Simulation summary

| Compound | Space group | Case | Method | Remark | Total magnetization of the cell [μ_B] | max. atomic spin moment m_s [μ_B] |
|---|---|---|---|---|---|---|
| SiO2 | Ibam | Ag substituting for Si (site 1 of 2), 1 in 18 | r2SCAN | - | 1 | 0.170 |
| Cu2CdGeTe4 | I-42m | Ni substituting for Cd, 1 in 4 | PBEsol | doubtful: the moment doesn't fit the electron count, so bands are partly filled on this k-mesh | 0.592 | 0.228 |